Simulation summary

With harmonic transition-state theory on RPBE//rev-vdW-DF2, we obtain for Ti(CH3)Br3* + H* → TiBr3* + CH4* over the Al-terminated γ-TiAl (110) surface (remark: a much lower path may exist) a log10(kf/s⁻¹) at 200 °C, per site at unit coverages of -0.3, a log10(kf/s⁻¹) at 300 °C, per site at unit coverages of 2.2 and a log10(kf/s⁻¹) at 400 °C, per site at unit coverages of 3.9. With ωB97M-V//ωB97X-D3(BJ), we obtain for SiH3⁺ formation by elimination of neutral SiH2(NiPr2) from gas-phase Si2H5(NiPr2)⁺ (parent molecule: (diisopropylamino)disilane) (remark: not checked against measurements) a fragmentation energy at 0 K of 3.66 eV.